Relaxed structures from a DFT study of the aqueous cleavage of the Si-O bond of Si(CH3)2(OH)-OH (a cluster model of a low-k organosilicate) by acid hydrolysis with H3O⁺; 3 further explicit waters

They can include metastable forms and fragments. Learned potentials proposed many of the starting structures.

The reactants' complex (2 C, 17 H, 6 O and 1 Si atoms, charge +1, singlet), relaxed in B3LYP-D4 in a continuum of water:
26
pbc="F F F"
C -1.558 1.808 1.424
Si -0.924 0.086 1.179
C -1.301 -1.077 2.565
O -1.549 -0.523 -0.267
O 0.715 0.063 0.934
O 1.69 1.897 -0.844
O 1.001 0.539 -3.141
O 1.814 -2.136 -0.294
O 0.04 -1.546 -2.046
H -1.258 2.461 0.588
H -2.659 1.81 1.483
H -1.166 2.24 2.36
H -2.391 -1.191 2.686
H -0.87 -2.072 2.371
H -0.89 -0.698 3.515
H -2.509 -0.542 -0.402
H 1.507 -1.416 0.31
H 1.248 2.759 -0.767
H 2.636 2.091 -0.739
H 1.094 0.749 0.329
H 1.313 1.081 -2.376
H 1.788 0.374 -3.685
H 1.667 -2.966 0.187
H 0.776 -1.893 -1.417
H 0.444 -0.728 -2.539
H -0.66 -1.168 -1.415

An intermediate (2 C, 17 H, 6 O and 1 Si atoms, charge +1, singlet), relaxed in B3LYP-D4 in a continuum of water:
26
pbc="F F F"
C -1.644 -0.028 0.102
Si -0.126 -0.776 -0.674
C -0.231 -2.291 -1.735
O 1.399 -0.163 -0.319
O -0.2 0.484 -2.126
O 0.158 -1.923 0.991
O -0.182 2.883 -1.147
O 1.03 2.057 1.266
O 0.401 -0.187 2.972
H -1.362 0.647 0.925
H -2.243 0.542 -0.621
H -2.274 -0.823 0.529
H -0.613 -2.062 -2.741
H 0.766 -2.749 -1.838
H -0.896 -3.038 -1.273
H 1.96 -0.726 0.236
H 0.508 0.414 -2.79
H -0.208 1.456 -1.804
H -0.527 -2.584 1.186
H 0.248 -1.343 1.812
H 0.178 2.769 -0.236
H -1.077 3.236 -1.029
H 1.359 1.333 0.684
H 1.815 2.57 1.513
H 1.133 -0.363 3.584
H 0.629 0.663 2.535
